DFT results

Task: estimate the r2SCAN + SOC result for p-type carriers in Mg2ZnSeS2 (Cmc2_1, orthorhombic).
Answer: Seebeck coefficient at 300 K (doping 1e+18 per cm³) 590 μV/K, Seebeck coefficient at 300 K (doping 1e+19 per cm³) 394 μV/K, Seebeck coefficient at 300 K (doping 1e+20 per cm³) 210 μV/K and Seebeck coefficient at 300 K (doping 1e+21 per cm³) 78 μV/K

Q: What does r2SCAN + SOC give for p-type carriers in K2NiF4-type calcium orthosilicate (I4/mmm, tetragonal)?
A: The Seebeck coefficient at 300 K (doping 1e+18 per cm³) is 633 μV/K, the Seebeck coefficient at 300 K (doping 1e+19 per cm³) is 435 μV/K, the Seebeck coefficient at 300 K (doping 1e+20 per cm³) is 243 μV/K and the Seebeck coefficient at 300 K (doping 1e+21 per cm³) is 92 μV/K.

Task: estimate the r2SCAN + SOC result for holes in CuBe2GaS4 (I-42m).
Answer: Seebeck coefficient at 300 K (doping 1e+18 per cm³) 612 μV/K, Seebeck coefficient at 300 K (doping 1e+19 per cm³) 415 μV/K, Seebeck coefficient at 300 K (doping 1e+20 per cm³) 228 μV/K and Seebeck coefficient at 300 K (doping 1e+21 per cm³) 97 μV/K

Task: estimate the r2SCAN + SOC result for p-type carriers in AgBiO2 (P2_1/m, monoclinic).
Answer: Seebeck coefficient at 300 K (doping 1e+18 per cm³) 627 μV/K, Seebeck coefficient at 300 K (doping 1e+19 per cm³) 430 μV/K, Seebeck coefficient at 300 K (doping 1e+20 per cm³) 242 μV/K and Seebeck coefficient at 300 K (doping 1e+21 per cm³) 104 μV/K

Q: What does HSE06 + SOC give for electrons in BaWO4 (P21/c) (remark: The electrons are so heavy that they may hop rather than move in bands, which the calculation assumes)?
A: The Seebeck coefficient at 300 K (doping 1e+18 per cm³) is -676 μV/K, the Seebeck coefficient at 300 K (doping 1e+19 per cm³) is -478 μV/K, the Seebeck coefficient at 300 K (doping 1e+20 per cm³) is -280 μV/K and the Seebeck coefficient at 300 K (doping 1e+21 per cm³) is -85 μV/K.

Task: estimate the r2SCAN + SOC result for electrons in the conduction band of Bi2Ge3O9 (P6_3/m, hexagonal).
Answer: Seebeck coefficient at 300 K (doping 1e+18 per cm³) -538 μV/K, Seebeck coefficient at 300 K (doping 1e+19 per cm³) -342 μV/K, Seebeck coefficient at 300 K (doping 1e+20 per cm³) -170 μV/K and Seebeck coefficient at 300 K (doping 1e+21 per cm³) -62 μV/K

Task: estimate the r2SCAN + SOC result for electrons in LiH2PO2 (C2/m).
Answer: Seebeck coefficient at 300 K (doping 1e+18 per cm³) -587 μV/K, Seebeck coefficient at 300 K (doping 1e+19 per cm³) -389 μV/K, Seebeck coefficient at 300 K (doping 1e+20 per cm³) -200 μV/K and Seebeck coefficient at 300 K (doping 1e+21 per cm³) -62 μV/K

Task: estimate the HSE06 + SOC result for p-type carriers in Lu3TaO7 (P-1, triclinic).
Answer: Seebeck coefficient at 300 K (doping 1e+18 per cm³) 637 μV/K, Seebeck coefficient at 300 K (doping 1e+19 per cm³) 440 μV/K, Seebeck coefficient at 300 K (doping 1e+20 per cm³) 252 μV/K and Seebeck coefficient at 300 K (doping 1e+21 per cm³) 97 μV/K

Q: What does HSE06 + SOC give for electrons in the conduction band of C3H11AlOSi (C2/c, monoclinic)?
A: The Seebeck coefficient at 300 K (doping 1e+18 per cm³) is -507 μV/K, the Seebeck coefficient at 300 K (doping 1e+19 per cm³) is -311 μV/K, the Seebeck coefficient at 300 K (doping 1e+20 per cm³) is -137 μV/K and the Seebeck coefficient at 300 K (doping 1e+21 per cm³) is -27 μV/K.

Task: estimate the r2SCAN + SOC result for p-type carriers in AgAlTeS (Cc, monoclinic).
Answer: Seebeck coefficient at 300 K (doping 1e+18 per cm³) 489 μV/K, Seebeck coefficient at 300 K (doping 1e+19 per cm³) 302 μV/K, Seebeck coefficient at 300 K (doping 1e+20 per cm³) 175 μV/K and Seebeck coefficient at 300 K (doping 1e+21 per cm³) 98 μV/K

Q: What does r2SCAN + SOC give for p-type carriers in Li2CdSn (F-43m, cubic) (remark: The undoped crystal's own electrons and holes change the coefficient by 10 μV/K or more up to 10²⁰ per cm³ at 300 K, up to 10²⁰ at 600 K and up to 10²⁰ at 900 K, and the second set's often at heavier doping and lower temperature too. Those values hang on the overlap, and on giving electrons and holes the same relaxation time. r2SCAN can close a real gap. HSE06 gives these bands no gap)?
A: The Seebeck coefficient at 300 K (doping 1e+18 per cm³) is 23 μV/K, the Seebeck coefficient at 300 K (doping 1e+19 per cm³) is 26 μV/K, the Seebeck coefficient at 300 K (doping 1e+20 per cm³) is 48 μV/K and the Seebeck coefficient at 300 K (doping 1e+21 per cm³) is 18 μV/K.

Task: estimate the HSE06 + SOC result for p-type carriers in disodium trithiocarbonate (Na2CS3) (C2/c, monoclinic).
Answer: Seebeck coefficient at 300 K (doping 1e+18 per cm³) 656 μV/K, Seebeck coefficient at 300 K (doping 1e+19 per cm³) 458 μV/K, Seebeck coefficient at 300 K (doping 1e+20 per cm³) 260 μV/K and Seebeck coefficient at 300 K (doping 1e+21 per cm³) 72 μV/K